* Fe$_6$GeNi (space group P4/mmm): PET-OMat-S (machine-learned potential) (remark: doubtful: it relaxed to a cell whose proportions differ from the given one's by over 8%) formation energy per atom -0.03 eV atom⁻¹
* HgSSeZn (space group Cm): PBEsol V/N 23.8 A^3/atom
* CoGeRhTi (space group R3m): PBEsol largest on-site spin moment 1.159 μ_B
* CMoNZr (space group R3m): PET-MAD-S 1.6 (machine-learned potential) Hill shear modulus 120.1 GPa, isotropic Young's modulus in the Voigt–Reuss–Hill (VRH) scheme 313.1 GPa, elastic constant C$_{11}$ 420.2 GPa, elastic constant C$_{12}$ 198.0 GPa, elastic constant C$_{13}$ 182.0 GPa, elastic constant C$_{33}$ 421.3 GPa